| Formula | Symmetry | System | Theory | Remark | Result |
|---|---|---|---|---|---|
| Sc4AlN5 | C2/m | (100) surface, 4.5 Å film | DFT (PBEsol) | - | mean distance to the nearest neighbour 1.958 Å; distance between the film's outermost nuclei 2.982 Å; shortest distance between two atoms 1.884 Å |
| Au3In | I4/mmm | (100) surface plane, thickness t = 4.1 Å | DFT (PBEsol) | - | mean distance to the nearest neighbour 2.806 Å; distance between the film's outermost nuclei 2.562 Å; shortest distance between two atoms 2.780 Å |
| cubic CTi | - | (001) surface plane, thickness t = 10.7 Å | r2SCAN meta-GGA | - | mean distance to the nearest neighbour 2.128 Å; distance between the film's outermost nuclei 8.724 Å; shortest distance between two atoms 2.082 Å |
| MoSi2Ti | Pmn2_1 | (100) surface plane, thickness t = 4.0 Å | DFT (PBE) | - | mean distance to the nearest neighbour 2.513 Å; distance between the film's outermost nuclei 2.302 Å; shortest distance between two atoms 2.507 Å |
| rutile O2Ti | P4_2/mnm | (110) surface plane, thickness t = 9.9 Å | DFT (PBE) | - | mean distance to the nearest neighbour 1.899 Å; distance between the film's outermost nuclei 9.001 Å; shortest distance between two atoms 1.837 Å |
| GeN2OSi | Cm | (010) surface plane, thickness t = 6.0 Å | DFT (PBE) | - | mean distance to the nearest neighbour 1.701 Å; distance between the film's outermost nuclei 5.669 Å; shortest distance between two atoms 1.640 Å |
| AuCd3 | Pm-3m | (111) surface plane, thickness t = 9.8 Å | DFT (PBEsol) | - | mean distance to the nearest neighbour 2.935 Å; distance between the film's outermost nuclei 7.701 Å; shortest distance between two atoms 2.916 Å |
| MoN2Zr | P-6m2 | (11-20) surface plane, thickness t = 7.3 Å | DFT (PBE) | - | mean distance to the nearest neighbour 2.057 Å; distance between the film's outermost nuclei 6.056 Å; shortest distance between two atoms 2.019 Å |
| Cl2NbS2 | C2/m | two-dimensional crystal, 2L | PBE+D3(BJ) | - | mean distance to the nearest neighbour 2.328 Å; height between the outermost atoms 10.28 Å; mean spacing of the layers 6.220 Å |
| L21 AlAu2Mn | - | (110) surface plane, thickness t = 9.0 Å | DFT (PBE) | - | mean distance to the nearest neighbour 2.750 Å; distance between the film's outermost nuclei 6.899 Å; shortest distance between two atoms 2.734 Å |
| FeSeTe | Pmn2_1 | (100) surface plane, thickness t = 7.4 Å | DFT (PBEsol) | doubtful | mean distance to the nearest neighbour 2.302 Å; distance between the film's outermost nuclei 5.786 Å; shortest distance between two atoms 2.213 Å |
| TiMo | Cmmm | (100) surface, 11.1 Å film | DFT (PBE) | - | mean distance to the nearest neighbour 2.626 Å; distance between the film's outermost nuclei 9.422 Å; shortest distance between two atoms 2.573 Å |
| AsP | R3m | (11-20) surface, 10.9 Å film | DFT (PBEsol) | - | mean distance to the nearest neighbour 2.358 Å; distance between the film's outermost nuclei 9.304 Å; shortest distance between two atoms 2.324 Å |
| hexagonal TeZn | P6_3mc | (10-10) surface plane, thickness t = 7.4 Å | DFT (PBEsol) | - | mean distance to the nearest neighbour 2.562 Å; distance between the film's outermost nuclei 5.425 Å; shortest distance between two atoms 2.521 Å |
| eta-AuSn4 | Ccce | (001) surface plane, thickness t = 9.8 Å | DFT (PBE) | - | mean distance to the nearest neighbour 2.827 Å; distance between the film's outermost nuclei 8.849 Å; shortest distance between two atoms 2.769 Å |
| Al5As2Sb3 | I-4m2 | (100) surface plane, thickness t = 8.5 Å | DFT (PBEsol) | - | mean distance to the nearest neighbour 2.536 Å; distance between the film's outermost nuclei 7.562 Å; shortest distance between two atoms 2.438 Å |
| SeTeZn2 | Pmn2_1 | (100) surface plane, thickness t = 8.3 Å | DFT (PBEsol) | - | mean distance to the nearest neighbour 2.446 Å; distance between the film's outermost nuclei 6.870 Å; shortest distance between two atoms 2.368 Å |
| CuIn2 | C2/m | (010) surface, 5.2 Å film | DFT (PBEsol) | - | mean distance to the nearest neighbour 2.608 Å; distance between the film's outermost nuclei 3.470 Å; shortest distance between two atoms 2.428 Å |
| AuGaSc | P6_3mc | (11-20) surface plane, thickness t = 8.9 Å | DFT (PBE) | - | mean distance to the nearest neighbour 2.691 Å; distance between the film's outermost nuclei 7.208 Å; shortest distance between two atoms 2.558 Å |
| Ge2SnTe3 | Cm | (010) surface plane, thickness t = 6.5 Å | DFT (PBE) | - | mean distance to the nearest neighbour 2.749 Å; distance between the film's outermost nuclei 4.250 Å; shortest distance between two atoms 2.568 Å |
| BrI2K3 | P-3m1 | (10-10) surface plane, thickness t = 8.6 Å | DFT (PBE) | - | mean distance to the nearest neighbour 3.296 Å; distance between the film's outermost nuclei 7.566 Å; shortest distance between two atoms 3.118 Å |
| InTe | R3m | two-dimensional crystal, 3L | PBE+D3(BJ) | - | mean distance to the nearest neighbour 2.825 Å; height between the outermost atoms 22.97 Å; mean spacing of the layers 8.690 Å |
| L21 MnNi2Si | - | (110) surface plane, thickness t = 6.0 Å | DFT (PBE) | - | mean distance to the nearest neighbour 2.411 Å; distance between the film's outermost nuclei 4.426 Å; shortest distance between two atoms 2.357 Å |
| CuGaS2 | P3m1 | (11-20) surface plane, thickness t = 3.8 Å | DFT (PBE) | - | mean distance to the nearest neighbour 2.216 Å; distance between the film's outermost nuclei 2.578 Å; shortest distance between two atoms 2.192 Å |
| AlAsGa2Sb2 | P3m1 | (11-20) surface plane, thickness t = 8.5 Å | r2SCAN meta-GGA | - | mean distance to the nearest neighbour 2.545 Å; distance between the film's outermost nuclei 7.210 Å; shortest distance between two atoms 2.422 Å |
| Al2Cu3 | C2/m | (001) surface plane, thickness t = 8.6 Å | DFT (PBE) | - | mean distance to the nearest neighbour 2.503 Å; distance between the film's outermost nuclei 7.205 Å; shortest distance between two atoms 2.475 Å |
| fcc Al | - | (001) surface plane, thickness t = 8.0 Å | DFT-LDA | - | mean distance to the nearest neighbour 2.817 Å; distance between the film's outermost nuclei 6.147 Å; shortest distance between two atoms 2.817 Å |
| GeSb2Se2Te2 | R3m | two-dimensional crystal, 1L | rev-vdW-DF2 | - | mean distance to the nearest neighbour 2.868 Å; height between the outermost atoms 10.77 Å; lattice constant a 4.124 Å |
| MoW | Cmmm | (010) surface plane, thickness t = 4.5 Å | DFT (PBE) | - | mean distance to the nearest neighbour 2.588 Å; distance between the film's outermost nuclei 2.050 Å; shortest distance between two atoms 2.584 Å |
| Cd2STe | P3m1 | (11-20) surface, 4.3 Å film | DFT (PBEsol) | - | mean distance to the nearest neighbour 2.518 Å; distance between the film's outermost nuclei 3.080 Å; shortest distance between two atoms 2.443 Å |
| Mo2SSe3 | Pmn2_1 | two-dimensional crystal, 2L | r²SCAN+D3(BJ) | - | mean distance to the nearest neighbour 2.464 Å; height between the outermost atoms 9.843 Å; mean spacing of the layers 6.475 Å |
| As2GaIn2Sb | P3m1 | (11-20) surface plane, thickness t = 8.8 Å | DFT (PBE) | - | mean distance to the nearest neighbour 2.611 Å; distance between the film's outermost nuclei 7.812 Å; shortest distance between two atoms 2.462 Å |